DFT results

| Compound | System | Functional | Remark | Si-H bond length in the transition state (breaking bond) [angstrom] | Transition-state imaginary-mode wavenumber with immobile slab atoms, sign dropped [cm⁻¹] | Total net Bader charge of the adsorbed species in the TS geometry [e] | ZPE correction to E_a,fwd [eV] |
|---|---|---|---|---|---|---|---|
| reaction SiH2Cl2* → SiHCl2* + H* on Si-terminated C54-TiSi2(111) precovered with 3.9 (Cp) per nm² | surface cell area 1.82 nm² | rev-vdW-DF2 | the layer has a lower arrangement that the search missed; the barrier may be too high, as the path starts above the reactants' lowest state; the surface itself rearranges; the layer rearranges into a higher form than its reference, and a lower one may exist; the saddle is mainly another motion than the bond's breaking | 1.57 | 44 | -0.21 | -0.03 |
| reaction SiH3CH3* → SiH2CH3* + H* on Si-terminated CoSi2(111) precovered with 3.4 acac per nm² | 1.49 nm² cell, acac: acetylacetonate | rev-vdW-DF2 | the layer has a lower arrangement that the search missed | 1.73 | 161 | -0.35 | -0.04 |